{"formula": "ordered GeTe₁.₇₅Se₀.₂₅", "sg": "P3m1", "xc": "DFT-PBEsol", "remark": "doubtful: the cell and its end members may not have kept one structure", "mixing energy relative to GeTe₂ and GeSe₂ in the P-3m1 structure [meV atom⁻¹]": 2.803}